DFT results

* Pb$_{6}$S$_{5}$Se (C2/m, No. 12), +3% biaxial strain in the (001) plane, other dimensions held: r2SCAN meta-GGA mean NN distance 3.029 Å, minimum first-shell distance around Pb 3.006 Å, longest Pb–X distance (X = first-shell neighbor) 3.168 Å
* ZrWTe8 (P422), +2% biaxial strain in the (110) plane, other dimensions held: DFT (PBEsol) mean NN distance 2.850 Å, minimum first-shell distance around Zr 2.962 Å, longest Zr–X distance (X = first-shell neighbor) 2.966 Å
* cinnabar cadmium(II) telluride (P3$_{1}$21, No. 152), on the lattice of HgTe: DFT (PBEsol) mean NN distance 2.801 Å, average distance from the Cd site to its 4 nearest neighbors 2.833 Å
* AlGa$_{3}$As$_{4}$ (Amm2, No. 38), +2.25% shear strain between [100] and [010]: DFT (PBEsol) mean NN distance 2.461 Å, minimum first-shell distance around As 2.457 Å, longest As–X distance (X = first-shell neighbor) 2.466 Å
* WTaTe4 (P-6m2), +3% biaxial strain in the (0001) plane, other dimensions held: rev-vdW-DF2 mean NN distance 2.793 Å, minimum first-shell distance around W 2.773 Å, longest W–X distance (X = first-shell neighbor) 2.773 Å
* In$_{5}$Ag$_{7}$ (Imm2, No. 44), +2.4% uniaxial strain along [100], other dimensions held: DFT (PBEsol) mean NN distance 2.894 Å, minimum first-shell distance around Ag 2.879 Å, longest Ag–X distance (X = first-shell neighbor) 3.219 Å
* Ni$_{2}$Pd$_{2}$GeSi$_{3}$ (Pm, No. 6), +1.5% biaxial strain in the (001) plane, other dimensions held: DFT (PBEsol) mean NN distance 2.363 Å, minimum first-shell distance around Ge 2.349 Å, longest Ge–X distance (X = first-shell neighbor) 2.546 Å
* MnPdGe (P-62m), on the lattice of TiPdGe: DFT (PBE) mean NN distance 2.567 Å, average distance from the Mn site to its 11 nearest neighbors 2.867 Å
* hafnium triselenide (HfSe$_{3}$), sheet, on the lattice of HfTe3: DFT (PBEsol) mean NN distance 2.536 Å, vertical distance between the top and bottom atoms 5.865 Å, average distance from the Se site to its 4 nearest neighbors 2.842 Å
* GaAl$_{7}$CaBa (P2, No. 3), +2% biaxial strain in the (010) plane, other dimensions held: DFT (PBE) mean NN distance 2.851 Å, minimum first-shell distance around Ca 3.437 Å, longest Ca–X distance (X = first-shell neighbor) 3.670 Å
* bismuth sulphide (Bi$_{2}$S$_{3}$), sheet, +6% uniaxial strain along a shortest lattice vector, other dimensions held: DFT (PBE) mean NN distance 2.794 Å, vertical distance between the top and bottom atoms 6.413 Å, minimum first-shell distance around Bi 2.739 Å, longest Bi–X distance (X = first-shell neighbor) 3.042 Å
* SnHfPb$_{2}$O$_{6}$ (P4/mmm, No. 123), on the lattice of Pb2TiSnO6: r2SCAN meta-GGA mean NN distance 2.165 Å, average distance from the Hf site to its 6 nearest neighbors 2.011 Å
* SnAg$_{2}$Au (Amm2, No. 38), on the lattice of AuCu2Sn: DFT (PBE) mean NN distance 2.757 Å, average distance from the Ag site to its 12 nearest neighbors 2.864 Å
* Pd$_{3}$As$_{2}$Se$_{2}$ (C2/m, No. 12), +1.8% shear strain between [010] and [001]: DFT (PBEsol) mean NN distance 2.487 Å, minimum first-shell distance around Pd 2.465 Å, longest Pd–X distance (X = first-shell neighbor) 3.157 Å
* Nb$_{2}$Ti$_{2}$ZrN$_{5}$ (R3m, No. 160), +4.5% shear strain between [0001] and [1-100]: DFT (PBE) mean NN distance 2.135 Å, minimum first-shell distance around Ti 2.098 Å, longest Ti–X distance (X = first-shell neighbor) 2.189 Å
* NbW2MoS5Te3 (Pm), -3% biaxial strain in the (001) plane, other dimensions held: r2SCAN+D3(BJ) mean NN distance 2.482 Å, minimum first-shell distance around Nb 2.397 Å, longest Nb–X distance (X = first-shell neighbor) 2.397 Å